compound & system & theory & remark & result \\
\hline
bare TiN(100) slab & reaction CH3S* + H2 → MeSH + H* at a full inhibitor layer of methanethiol (bound by MeSH → CH3S* + ½ H2; 6.2 per nm²), cell footprint 1.78 nm², gas pressure set to 10 Pa & transition-state theory on optB88-vdW//r2SCAN+rVV10 & r2SCAN+rVV10 missed its lab check on layers' densities and losses; the loss may only thin the layer & log10(net TOF / s⁻¹) at 150 °C, without competing reactions -11.6; log10(net TOF / s⁻¹) at 250 °C, without competing reactions -8.0; log10(net TOF / s⁻¹) at 350 °C, without competing reactions -5.7; log10(net TOF / s⁻¹) at 450 °C, without competing reactions -4.1 \\
non-crystalline HfO2 with an areal fluorine density of 6.7 atoms nm⁻² & reaction F* + HfCp(NMe2)3 → NMe2* + Hf(C5H5)F(NMe2)2 (HfCp(NMe2)3 = (cyclopentadienyl)tris(dimethylamido)hafnium), cell footprint 1.19 nm², gas pressure set to 10 Pa & transition-state theory on optB88-vdW//r2SCAN+rVV10 & r2SCAN+rVV10 missed its lab check on sticking probabilities; one patch of a glass that a learned potential made; the saddle may be that of another motion; the slab has a lower form & log10(net TOF / s⁻¹) at 150 °C, without competing reactions 1.2; log10(net TOF / s⁻¹) at 250 °C, without competing reactions 4.0; log10(net TOF / s⁻¹) at 350 °C, without competing reactions 4.0; log10(net TOF / s⁻¹) at 450 °C, without competing reactions 3.8 \\
a-SiO2 with a surface OH coverage of 4.1 per nm² & bis(1-dimethylamino-2-propoxo)copper adsorbed on a full inhibitor layer of (dimethylamino)trimethylsilane (bound by SiMe3(NMe2) + H* → SiC3H9* + C2H7N; 2.8 per nm²), A = 1.45 nm² per cell & transition-state theory on optB88-vdW//r2SCAN+rVV10 & not checked against measurements; crowded by its periodic images; one patch of a glass that a learned potential made; the slab has a lower form; with estimated vibrations & log10 of the molecular desorption rate constant in s⁻¹ at 150 °C 8.4; log10 of the molecular desorption rate constant in s⁻¹ at 250 °C 10.4; log10 of the molecular desorption rate constant in s⁻¹ at 350 °C 11.8 \\
W(110), with half a layer of O in threefold hollows (2×1) & MoCl5 adsorbed on a full inhibitor layer of butanethiol (bound by BuSH → C4H9S* + ½ H2; 5.3 per nm²), 1.70 nm² cell, gas at 10 Pa & transition-state theory on optB88-vdW//r2SCAN+rVV10 & not checked against measurements; each molecule is taken to wait as the bound ion; the adsorbed precursor is ionized, so this holds only at about one per cell; with estimated vibrations & log10(θ) at adsorption-desorption equilibrium for the intact molecule, 400 °C, reactions ignored -3.6 \\